* amorphous GaZnO_x (Ga/Zn = 1/1), O atom (of a hydroxyl; neighbours Zn at 2.00 Å (which has 5 O), Zn at 2.03 Å (4 O), Zn at 2.04 Å (3 O); H at 0.996 Å; 1.0 Å from the defect) at interstitial H (charge -1; as a hydroxyl; nearest metals Zn at 2.2 Å, Ga at 2.5 Å, Zn at 2.5 Å, Zn at 2.7 Å and Ga at 3.0 Å): HSE06 on r2SCAN geometries (remark: such values missed their lab check; a learned potential made the glass; metals trap two of the electrons) ¹⁷O quadrupole coupling constant (C_Q) -3.94 MHz, quadrupolar asymmetry parameter ηQ 0.87
* 3C-SiC (space group F-43m), interstitial Co, charge -1, no free-carrier scattering, 1e20 defects/cm³: PBEsol (partly with r2SCAN force constants) + T-matrix and Boltzmann transport (remark: the same calculation in r2SCAN missed its lab check on dopants that give free carriers; the defect's scattering is probably a little low) average phonon-defect scattering rate at 2 THz due to force-constant changes only 0.089 ns⁻¹, average phonon-defect scattering rate at 3 THz due to force-constant changes only 0.50 ns⁻¹, average phonon-defect scattering rate at 4 THz due to force-constant changes only 1.7 ns⁻¹, average phonon-defect scattering rate at 6 THz due to force-constant changes only 10 ns⁻¹, average phonon-defect scattering rate at 8 THz due to force-constant changes only 47 ns⁻¹, average phonon-defect scattering rate at 12 THz due to force-constant changes only 39 ns⁻¹
* ferroelectric o-phase (Pca21) Hf0.5Zr0.5O2 (001) layer between two grounded Mo (110) contacts, 8 cation planes thick, ordered alloy, bcc Mo strained to fit the film, abrupt single-domain model, polarization counted from cubic fluorite, with Pt in place of the metal of the electrode's first plane at its top interface, polarized toward the top interface, planes counted from the interface that the polarization points away from: r2SCAN+rVV10 (remark: not checked against measurements; an electrode reconstructed) Bader charge averaged over the cations in cation plane 1 2.47 e, Bader charge averaged over the cations in cation plane 2 2.67 e, Bader charge averaged over the cations in cation plane 3 2.67 e, Bader charge averaged over the cations in cation plane 4 2.67 e, Bader charge averaged over the cations in cation plane 5 2.67 e, Bader charge averaged over the cations in cation plane 6 2.67 e
* (2×1)-reconstructed Si0.5Ge0.5(100) surface with each dimer atom terminated by one hydrogen atom, etch step (*Ge)(*Si)(*SiH)GeH + HF(g) → (*Si)(*SiH)GeHF + *GeH (HF breaking the Ge-Ge back bond), at the Ge that starts bonded to H at 1.54, Si at 2.40, Si at 2.46 and Ge at 2.44 Å, whose 2.44 Å bond breaks, 1.22 nm² cell: r2SCAN+rVV10 (remark: its k-points omit Γ, so the gap may be too wide; one random arrangement of the alloy) highest occupied level of the slab relative to the vacuum level before reaction -5.06 eV, lowest unoccupied level of the slab relative to the vacuum level before reaction -3.38 eV
* amorphous InGaO_x (In/Ga = 1/5), O atom (bonded to 3 Ga; 2.26 Å from the defect) at an O vacancy with one H 4.1 Å away (charge +1; as H on metal; the missing O was bonded to 3 Ga; the metals nearest to the vacant site are Ga at 2.2 Å, Ga at 2.6 Å, Ga at 2.9 Å, Ga at 3.1 Å and Ga at 3.1 Å): LAK on r2SCAN geometries (remark: such values missed their lab check; a learned potential made the glass; the sign means little, as η is near 1) ¹⁷O quadrupole coupling constant (C_Q) 4.21 MHz
* Cl diffusion along the coincidence interface of Ir(111) with N-terminated wurtzite AlN(000-1), matched at 4:3 surface cells, rotated by 30°, AlN strained by 1% and 1%: RPBE (remark: the same calculation in r2SCAN missed its lab check; an idealized interface) Em^[-101] (Cl interstitial/interstitialcy) 1.37 eV, Em^[1-21] (Cl interstitial/interstitialcy) 1.37 eV
* formation of RuCl3* and CH3C(CH2)CH3* from Ru(CH3C(CH2)CH3)Cl3* on RuAl(110) terminated by both Al and Ru atoms: harmonic transition-state theory on RPBE//rev-vdW-DF2 (remark: the barrier may be far too high, as the path may not begin at the reactant's lowest pose) base-10 logarithm of the forward reaction rate constant in s⁻¹ at 200 °C 10.7, base-10 logarithm of the forward reaction rate constant in s⁻¹ at 300 °C 11.2, base-10 logarithm of the forward reaction rate constant in s⁻¹ at 400 °C 11.6, log10 of the backward rate constant in site⁻¹ s⁻¹ at 300 °C and unit coverages 10.0
* m-ZrO2 (-111) slab in vacuum (P21/c, 6 cation layers), with 2 H2O taken up on each face, doped with 2 Al for Zr and 1 O vacancy per 44 Å² cell, dopants in the middle layers: r2SCAN on r2SCAN+rVV10 geometries (remark: not checked against measurements) solution energy relative to corundum and monoclinic ZrO2 1.454 eV per Al
* a shorted capacitor of polar (Pca21) ZrO2 (111) between Ru(0001) electrodes, 6 cation planes thick, hcp Ru strained to fit the film, abrupt single-domain model, polarization counted from cubic fluorite, with 1/2 N added for each outermost cation at its top interface, polarized toward the top interface: r2SCAN+rVV10 (remark: not checked against measurements) electric field across the film thickness (negative when opposing the polarisation) 2.3 MV/cm
* P63mc phase of GaN incorporating 1.2×10²¹ In atoms per cm³ in place of 2.78% of its Ga atoms, periodic array of neutral dopants, at the undoped r2SCAN lattice, no spin-orbit coupling: HSE06 on r2SCAN geometries (remark: not checked against measurements) ΔE_VBM (doped minus undoped, host cores aligned) 0.017 eV, valence-band-edge spectral weight after doping 97 %, In contribution to the valence band maximum 1.4 %, doping-induced conduction band edge shift (aligned at the host cores) -0.037 eV, retained spectral weight at the conduction band minimum (CBM) 100 %, projection of the CBM state onto In 2.4 %
* Bi at the Σ7 (321)/[-111] symmetric tilt GB in bcc Mo, substituting for Mo 2.0 Å from the boundary plane, one solute atom per 0.93 nm²: r²SCAN (remark: this method missed its lab check) segregation energy relative to a substitutional site in bulk Mo (negative = favorable segregation) -0.79 eV
* the aqueous cleavage of the Si-N bond of Si(CH2SiH3)(OH)2-NHSiH3 (a cluster model of SiCN) by HO2⁻ (keeping its O-O bond), 3 further explicit waters, etchant at 1 mol/L, associative path: ωB97M-V/SMD//B3LYP-D4 (remark: this method missed its lab check; ωB97M-V's Si-N barriers are far below those from measured etch rates) Gibbs energy of activation at 25 °C taken as the largest increase from the reactants or any preceding minimum 59.7 kJ/mol, log10 of the pseudo-first-order Eyring rate constant per bond in s⁻¹ at 25 °C and 1 mol/L etchant 2.3, log10 of the dilute-limit bimolecular TST rate constant per bond in M⁻¹ s⁻¹ at 25 °C 3.7
* cadmium telluride, aluminum interstitial (Al_i): DD-RSH-CAM (remark: a lower state may be missing; a charge may not be stable; the guest may have taken a host atom's site; unreliable, as a larger cell changes the relaxation energy greatly; this method missed its lab check on levels) structural relaxation energy after a defect of charge +2 captures a hole 0.30 eV
* β-Si3N4(0001) with surface group densities of 6.0 nm⁻² for NH2 and 6.0 nm⁻² for NH, etch step (*N)2(*NH)SiCl + HCl(g) + H2O(g) → (*N)(*NH)SiCl2 + *NH + H2O(g) (HCl breaking the Si-N back bond (to *N), with H2O as the proton's relay), 1.50 nm² cell: r2SCAN+rVV10 (remark: this method missed its lab check on barriers; a higher saddle may lie on the way; a proton is already shared or passed in the adsorbed state) E(TS) − E(adsorbed reactants) 3.21 eV
* amorphous InGaO_x (In/Ga = 1/2), O atom (bonded to 1 In and 2 Ga; 3.51 Å from the defect) (the lower in coupling of 2 such) at an O vacancy (charge +2; the missing O was bonded to 2 In and 1 Ga; nearest metals In at 1.6 Å, Ga at 2.6 Å, In at 2.6 Å, Ga at 3.1 Å and Ga at 3.6 Å): HSE06 on r2SCAN geometries (remark: such values missed their lab check; a learned potential made the glass; includes a lasting rearrangement of the glass) ¹⁷O quadrupole coupling constant (C_Q) 4.73 MHz
* amorphous HfO2 film on a monolayer of WS2, S atom (bonded to 3 W at 2.37 Å; 3.2 Å from the defect's centre; 1.4 Å into the monolayer WS2 from the other interface) at an S vacancy (charge 0; 1.5 Å into the monolayer WS2 from the interface) in a stack: HSE06 ΔSCF on HSE06+D3(BJ) geometries (remark: atoms' shifts narrowly missed their lab check; one small model of the interface) S 2p chemical shift relative to the same atom in the absence of the defect -0.07 eV
* tungsten disilicide (space group I4/mmm), freestanding 1.14-nm-thick (110)-oriented thin film, 5 atomic layers, with 5.6 Cl atoms/nm² adsorbed in an ordered layer on the top face: r²SCAN vertical distance of chlorine above the slab's uppermost atom 2.37 Å, shortest Cl(ads)–W interatomic distance 2.37 Å
* bare cobalt (0001) substrate, band of the symmetric Co-O stretch of O bonded to three Co and Mo (mixed with the Mo-O stretch of O bonded to three Co and Mo; one mode per cell) at the reacting site after the step MoOCl4 → MoOCl3* + Cl*, 0.8 nm² cell: r2SCAN+rVV10 (remark: not checked against measurements; the product may have lower forms) IR intensity per cell with the field normal to the surface 0.7 km/mol
* wurtzite AlN (space group P63mc), Sc on Al's site next to Si on Al's site, charge 0, spin 1/2, about C1 symmetry, nucleus: N with 4 Al at 1.86 to 1.90 Å, 3.58 Å from the atom with the most spin: PBEsol on HSE06 geometries ¹⁴N isotropic hyperfine coupling constant 39.7 MHz, nitrogen-14 anisotropic hyperfine parameter (A∥ − a)/2 1.67 MHz, quadrupolar coupling constant CQ for nitrogen-14 -0.12 MHz, spin density integrated over the atom's Voronoi cell 0.055 electrons
* quartz (silica) (space group P3_221), nitrogen-sodium pair (N_O–Na_i), charge -1, spin 1/2, about C1 symmetry, nucleus: O with 2 Si at 1.60 to 1.66 Å, 1.66 Å from the atom with the most spin: HSE (remark: this charge is never the stable one) ¹⁷O principal hyperfine coupling constant (smallest in magnitude) -26.5 MHz, intermediate-magnitude principal value of the ¹⁷O hyperfine tensor -26.8 MHz, largest-magnitude principal value of the ¹⁷O hyperfine tensor -39.1 MHz, core contribution to the ¹⁷O Fermi contact term 2.64 MHz
* homogeneous gas-phase silylation step ZrF4 + SiH2Cl2 → Zr(SiHCl2)F3 + HF: PW6B95-D3(BJ)//ωB97X-D3(BJ) (remark: not checked against measurements; an atom bridges the metal and another atom in the product) ΔHr(T = 298 K) 210.1 kJ/mol
* NH2 adsorbed on bare Ru(10-10), coverage 1.09 per nm², intact: rev-vdW-DF2 (remark: the same calculation in r2SCAN+rVV10 missed its lab check) adsorption energy E_ads (negative = exothermic) -3.69 eV
* monoclinic hafnia, aluminum-aluminum pair (AlHf–AlHf), net spin 1 μB at charge +1 and 0 μB at charge 0: r²SCAN (remark: the same atoms are lower as another defect; such barriers missed their lab check, and real ones can be far lower) height of the crossing point above the initial-state minimum in the configuration coordinate diagram, electron capture at q = +1 1.95 eV
* alpha-aluminum oxide (space group R-3c), oxygen divacancy (VO–VO), net spin 1 μB at charge +3 and 0 μB at charge +2: HSE (remark: one charge is never the lowest (negative U); a lower electronic state was found; the pair isn't bound at some charges; such energies were too low in their lab check) photon energy of vertical emission on electron capture at charge +3, if radiative 4.06 eV, optical ionization energy (vertical) for electron detrapping from charge +2 6.82 eV, photon energy of vertical emission on hole capture at charge +2, if radiative 1.29 eV, vertical absorption energy for exciting a valence band electron to the defect at charge +3 4.06 eV